DFT results

Compound, Symmetry, Case, experiment, Theory, Remark, Result
CdMgZn₄O₆, "R3, No. 146", -, -, PBEsol, -, hole effective mass mh* harmonically averaged over directions 0.475 m₀; ΔH_mix relative to CdZn₅O₆ (R3) and CdMg₅O₆ (R3) -1.505 meV/atom
As, "Cmce, No. 64", "2D form, 1-layer slab", -, PBEsol+D3(BJ), -, electron affinity (EA) 3.89 eV
In2Al3P2As3, Cm, "neutral As-on-In antisite (next to 3 As and 1 P), 30-atom cell", -, HSE06@PBE, -, calculated widest gap in the density of states around EF 0.823 eV; calculated energy of the lowest unoccupied state relative to the highest occupied state 0.823 eV
(001) KI surface, "Fm3̄m, No. 225", 17.5 Å thick layer, bulk KI (Fm-3m): band gap = 6.3 eV (direct), HSE06@PBE, -, calculated band gap Eg 4.94 eV
InGaS₂, "R3m, No. 160", "2D form, 1-layer slab", -, PBE+D4, doubtful, electron affinity (EA) 4.51 eV
Ga₂TeSe, "R3m, No. 160", "2D form, 1-layer slab", -, PET-OMAD-S+D3(BJ) (machine-learned potential), -, cleaving energy 0.51 J/m²
Li₃AlGa₂S₆, "C2, No. 5", -, -, r2SCAN+D3(BJ)-ATM, -, hole effective mass mh* harmonically averaged over directions 0.519 m₀
magnesite (MgCO₃), "R3̄c, No. 167", "B at the C position, dopant: B, 12.5%", -, LDA, -, total magnetization of the cell 1 Bohr magnetons; largest atomic spin magnetic moment 0.274 Bohr magnetons
Al₅P₂As₃, "Cm, No. 8", "neutral As-site vacancy (site 1 of 3), supercell of 30 atoms", -, PBEsol, -, average outward breathing displacement of the defect's nearest neighbours -0.293 Å; largest host-atom relaxation distance 0.381 Å
In₂AsN, "P4̄m2, No. 115", "Si at the N position, dopant: Si, 12.5%", -, PBE, -, "near-Fermi-level density of states (DOS, window half-width ≈ 0.4 eV) 0.181 states/eV per atom"
orthorhombic GeS, -, "2D form, 2-layer stack", -, GLLB-SC, -, hole effective mass mh* harmonically averaged over directions 0.446 m₀
(001) TiGe₂O₆ surface, "C2/c, No. 15", 5.2 Å thick layer, -, PBEsol, -, electron affinity (EA) 4.72 eV